DFT results

Compound	Symmetry	System	Functional	Remark	Result
GaCuDy2	P4/mmm, tetragonal	-	LDA+U	not the ground state	magnetic moment per atom 2.60 μ_B/atom
ordered Ta0.25Nb1.75N3	Pm, monoclinic	-	r2SCAN	doubtful: the cells may differ in a second way, such as a distortion that only some of them made, so their differences needn't come from the stated change	electronic DOS in a window of about ±0.4 eV centered on the Fermi energy 0.269 states/eV per atom; formation energy referenced to the Pnma phases of Ta2N3 and Nb2N3 -1.079 meV atom⁻¹
Bi4Y4LaSb	Immm, orthorhombic	-	PBEsol	-	electronic DOS in a window of about ±0.4 eV centered on the Fermi energy 0.189 states/eV per atom; formation energy referenced to the Immm phases of La5Bi4Sb and Y5Bi4Sb 9.051 meV atom⁻¹
NbFeNiGa	F-43m	neutral Nb-on-Fe antisite, 32-atom cell, from the pure elements	r2SCAN	doubtful	formation enthalpy 1.75 eV
Li3K2CsSe3O12	Imm2, orthorhombic	-	HSE06	doubtful	direction-averaged hole mass m_h (harmonic mean) 2.997 m0
NiRb2As2	C2/c, monoclinic	Co_{Ni}, 1 of 6 replaced	HSE06	-	theoretical widest band gap in the vicinity of the Fermi level 1.276 eV; theoretical energy separation between the highest filled and lowest empty states 1.276 eV; net μ_spin per cell 1 μB; largest single-site spin moment (m_max) 1.343 μB
Pd6YSb4	P-6m2, hexagonal	Xe_{i}[0], 33-atom cell, chemical potentials of the pure elements	SCAN+rVV10	doubtful: it includes the strain energy of another functional's geometry	formation enthalpy 5.24 eV
Nb6Mg3O11	P-3m1, trigonal	Cu_{Mg} (4-fold site), 1 of 6 replaced	MS-PBEl	doubtful	net μ_spin per cell 0.341 μB; largest single-site spin moment (m_max) 0.105 μB